Computed values

transition-state theory on HSE06-D3(BJ)//r2SCAN+rVV10 with a ωB97M-V cluster correction run on NH2/NH-terminated β-Si3N4(0001) (6.0 NH2/nm², 6.0 NH/nm²), etch step (*N)2(*NH)SiF + H2O(g) → (*N)2SiF(OH)···*NH2 (H2O adding across the Si-N back bond (to *NH); biaxially strained by -2%), cell area 1.44 nm² (remark: r2SCAN+rVV10 missed its lab check on barriers) finished: log10 of the rate of crossing the barrier in s⁻¹ (from the gas at 1 Torr, per free site, 25 °C) = -23.4, log10 of the rate of crossing the barrier in s⁻¹ (from the gas at 1 Torr, per free site, 250 °C) = -12.7, log10 of the rate of crossing the barrier in s⁻¹ (from the gas at 1 Torr, per free site, 600 °C) = -7.0, log10 of the rate constant of crossing the barrier in s⁻¹ (from the adsorbed state, 25 °C) = -20.0, log10 of the rate constant of crossing the barrier in s⁻¹ (from the adsorbed state, 250 °C) = -6.8, log10 of the rate constant of crossing the barrier in s⁻¹ (from the adsorbed state, 600 °C) = 0.2
transition-state theory on r2SCAN+rVV10 run on Si(111), with one H on each top Si atom, etch step (*Si)SiF3 + HCl(g) → *SiH + SiClF3(g) (HCl breaking the last Si-Si back bond; once the site has reacted with 2 HF), 1.15 nm² cell (remark: this method missed its lab check on barriers; a higher saddle may lie on the way; other bonds change too) finished: log10 of the rate of crossing the barrier in s⁻¹ (from the gas at 1 Torr, per free site, 25 °C) = -23.1, log10 of the rate of crossing the barrier in s⁻¹ (from the gas at 1 Torr, per free site, 250 °C) = -11.8, log10 of the rate of crossing the barrier in s⁻¹ (from the gas at 1 Torr, per free site, 600 °C) = -5.6, log10 of the rate constant of crossing the barrier in s⁻¹ (from the adsorbed state, 25 °C) = -16.7, log10 of the rate constant of crossing the barrier in s⁻¹ (from the adsorbed state, 250 °C) = -4.4
transition-state theory on RPBE//r2SCAN+rVV10 run on otherwise H-covered Si0.5Ge0.5(001)-2×1, strained to the lattice of Si (−2.0%), reaction Ge2H6(g) → GeH3* + GeH3* (dissociative adsorption) at the two atoms of one dimer (bare Ge and bare Ge), 2.36 nm² cell (remark: r2SCAN+rVV10 missed its lab check on barriers; one random arrangement of the alloy) finished: log10 of the rate of crossing the barrier in s⁻¹ (from the gas at 1 Torr, per free site, 400 °C) = -7.3, log10 of the rate of crossing the barrier in s⁻¹ (from the gas at 1 Torr, per free site, 600 °C) = -5.2, log10 of the rate of crossing the barrier in s⁻¹ (from the gas at 1 Torr, per free site, 800 °C) = -3.9, log10 of the rate of crossing the barrier in s⁻¹ (from the gas at 1 Torr, per free site, 1000 °C) = -3.0
transition-state theory on r2SCAN+rVV10 run on single-silanol-terminated (101) surface of α-cristobalite SiO2 with a hydroxyl density of 4.9 nm⁻², etch step (*O)2SiF2 + CH2F2(g) → (*O)SiF3 + *OCH2F (CH2F2 breaking the Si-O back bond; once the site has reacted with 1 HF), cell area 1.63 nm² (remark: this method missed its lab check on barriers) finished: log10 of the rate of crossing the barrier in s⁻¹ (from the gas at 1 Torr, per free site, 25 °C) = -31.5, log10 of the rate of crossing the barrier in s⁻¹ (from the gas at 1 Torr, per free site, 250 °C) = -17.4, log10 of the rate of crossing the barrier in s⁻¹ (from the gas at 1 Torr, per free site, 600 °C) = -9.7, log10 of the rate constant of crossing the barrier in s⁻¹ (from the adsorbed state, 25 °C) = -26.2, log10 of the rate constant of crossing the barrier in s⁻¹ (from the adsorbed state, 250 °C) = -10.1, log10 of the rate constant of crossing the barrier in s⁻¹ (from the adsorbed state, 600 °C) = -1.4
transition-state theory on ωB97M-V//r2SCAN+rVV10 run on α-AlF3(01-12) at its fivefold site, ligand transfer F* + SiCl4 → Cl* + SiFCl3, which hands Cl to a top Al atom (originally bonded to 5 F), 1.92 nm² cell (remark: r2SCAN+rVV10 missed its lab check on barriers; the products lie above the transition state) finished: log10 of the rate of crossing the barrier in s⁻¹ (from the gas at 1 Torr, per free site, 150 °C) = 4.4, log10 of the rate of crossing the barrier in s⁻¹ (from the gas at 1 Torr, per free site, 250 °C) = 3.6, log10 of the rate of crossing the barrier in s⁻¹ (from the gas at 1 Torr, per free site, 350 °C) = 3.1, log10 of the rate constant of crossing the barrier in s⁻¹ (from the adsorbed state, 150 °C) = 8.7, log10 of the rate constant of crossing the barrier in s⁻¹ (from the adsorbed state, 250 °C) = 9.3, log10 of the rate constant of crossing the barrier in s⁻¹ (from the adsorbed state, 350 °C) = 9.7
transition-state theory on rev-vdW-DF2//r2SCAN+rVV10 run on otherwise H-covered 4H-SiC(0001) with bilayer steps, reaction SiF4(g) → SiF3* + F* (dissociative adsorption; SiF3 goes to the C atom and F to the Si atom) at an atom of a step's edge and a top atom bonded to it (bare C and bare Si), 2.62 nm² cell (remark: r2SCAN+rVV10 missed its lab check on barriers) finished: log10 of the rate of crossing the barrier in s⁻¹ (from the gas at 1 Torr, per free site, 1100 °C) = 2.3, log10 of the rate of crossing the barrier in s⁻¹ (from the gas at 1 Torr, per free site, 1350 °C) = 2.4, log10 of the rate of crossing the barrier in s⁻¹ (from the gas at 1 Torr, per free site, 1600 °C) = 2.4
transition-state theory on RPBE//r2SCAN+rVV10 run on otherwise chlorine-covered germanium (001)-(2×1) surface, reaction Si3H8(g) → Si2H5* + SiH3* (dissociative adsorption) at the two atoms of one dimer (bare Ge and bare Ge), 2.56 nm² supercell (remark: r2SCAN+rVV10 missed its lab check on barriers; one fragment hasn't reached its own site) finished: log10 of the rate of crossing the barrier in s⁻¹ (from the gas at 1 Torr, per free site, 300 °C) = -9.4, log10 of the rate of crossing the barrier in s⁻¹ (from the gas at 1 Torr, per free site, 400 °C) = -8.1, log10 of the rate of crossing the barrier in s⁻¹ (from the gas at 1 Torr, per free site, 500 °C) = -7.1
transition-state theory on rev-vdW-DF2//r2SCAN+rVV10 run on adsorbate-free wurtzite ZnO(10-10), ligand transfer O* + SO2Cl2 → O-SO2Cl* + Cl*, which hands Cl to a top Zn atom (originally bonded to 3 O), 1.34 nm² supercell (remark: not checked against measurements) finished: log10 of the rate of crossing the barrier in s⁻¹ (from the gas at 1 Torr, per free site, 150 °C) = 2.4, log10 of the rate of crossing the barrier in s⁻¹ (from the gas at 1 Torr, per free site, 250 °C) = 2.1, log10 of the rate of crossing the barrier in s⁻¹ (from the gas at 1 Torr, per free site, 350 °C) = 1.9, log10 of the rate constant of crossing the barrier in s⁻¹ (from the adsorbed state, 150 °C) = 7.8, log10 of the rate constant of crossing the barrier in s⁻¹ (from the adsorbed state, 250 °C) = 8.7, log10 of the rate constant of crossing the barrier in s⁻¹ (from the adsorbed state, 350 °C) = 9.2